DFT results

Task: estimate the revM11 result for the P_Te defect in Y2Se2Te (Immm) (1/7 substitution).
Answer: calculated energy gap between occupied and unoccupied states 6.139 eV, total magnetization of the cell 1 Bohr magnetons and highest spin magnetic moment among all atomic sites 0.364 Bohr magnetons

Task: estimate the r2SCANh result for In substituting for Nb in Sr2AlNbO6 (Fm-3m) (1 in 4).
Answer: calculated energy gap between occupied and unoccupied states 0.000 eV

Q: What does r2SCAN meta-GGA give for the neutral V_Te defect (site 3 of 3) in ordered Hg0.8Zn0.2Se0.4Te0.6 (Cm) (30-atom simulation cell)?
A: The calculated energy gap between occupied and unoccupied states is 0.026 eV.

Q: What does DFT-LDA give for GaIn5P5Sb (Pmm2)?
A: The calculated energy gap between occupied and unoccupied states is 0.017 eV.

Task: estimate the SCAN result for the Co_Sn defect in chalcopyrite SnZnP2 (I-42d) (1/8 substitution).
Answer: calculated energy gap between occupied and unoccupied states 0.000 eV

Q: What does evGW@r2SCAN give for the neutral Ga_i defect in cesium gallium sulfide (CsGaS3) (P21/c) (40-atom simulation cell)?
A: The calculated energy gap between occupied and unoccupied states is 2.314 eV.

Q: What does HSE06+D3(BJ) give for Bi substituting for Te (site 1 of 3) in In8Te3Se4S (Pm) (1 in 6)?
A: The calculated energy gap between occupied and unoccupied states is 0.000 eV.

Q: What does HSE06 hybrid DFT give for the As_S defect in hafnium sulfide (HfS2) (I41/amd) (1/16 substitution) (remark: doubtful: the moment doesn't fit the electron count, so bands are partly filled on this k-mesh)?
A: The calculated energy gap between occupied and unoccupied states is 0.000 eV, the total magnetization of the cell is 0.500 Bohr magnetons and the highest spin magnetic moment among all atomic sites is 0.145 Bohr magnetons.